Computed values

Zn2La3Sr [P4/mmm], substitutional copper impurity at the zinc site, 1 out of 8
functional: DFT (r2SCAN)
spin polarisation near the Fermi level: 5.55 %

Cu3Pd4V [Pmma], substitutional niobium impurity at the vanadium site, 1 out of 4
functional: DFT (r2SCAN)
spin polarisation near the Fermi level: 31.36 %
largest spin moment on one atom: 1.881 μB

Mn2YSi2(100) [I4/mmm], 3.8 Å thick film
functional: TM
remark: doubtful
spin polarisation near the Fermi level: -27.94 %

CuEuSb [P6_3/mmc], substitutional germanium impurity at the antimony site, 1 out of 8
functional: hybrid DFT (HSE06)
spin polarisation near the Fermi level: 27.79 %
net spin moment of the cell: 55.94 μB
largest spin moment on one atom: 6.981 μB

CoMnTe2 [P-4m2], atomically thin sheet, 1-layer-thick film
functional: rVV10
remark: doubtful
spin polarisation near the Fermi level: -27.16 %

PtCu3 [Pm-3m], Cr substituting for Pt, 1 in 8
functional: SCAN+rVV10
spin polarisation near the Fermi level: 5.99 %
net spin moment of the cell: 4.6 μB
largest spin moment on one atom: 3.725 μB

normal spinel nickel(II) aluminate
functional: DFT (PBEsol)
spin polarisation near the Fermi level: -99.96 %
shear modulus (Hill average): 53.23 GPa
Young's modulus (Hill average): 147.0 GPa
elastic constant C11: 234.0 GPa
elastic constant C12: 190.2 GPa
elastic constant C44: 94.98 GPa

Ni5Pt6Si [C2/m]
functional: DFT (PBEsol)
spin polarisation near the Fermi level: -31.81 %
largest spin moment on one atom: 0.662 μB